crystal  symmetry  system  theory  E_f [eV/atom]
tetragonal Na-Hf-Rh-Au compound NaHf₄Rh₃Au₂  P4/mmm  -  r2SCAN  -0.68
OsRh2Ir2  I4/mmm  -  r2SCAN  -0.01
tetragonal Ti-Pd compound TiPd  P4/mmm  non-spin-polarized  r²SCAN+rVV10  -0.52
Zr2P3Te  P4mm  -  r2SCAN  -0.98
LaRu3B2  P6/mmm  -  r2SCAN  -0.45
Tl2HgSnTe4  I-42m  -  PBEsol  -0.20
trigonal magnesium osmium hydride Mg₂OsH₆  P3̄m1  -  r2SCAN  -0.28
CeEuRu6B4  Pmmm  -  r2SCAN  -0.45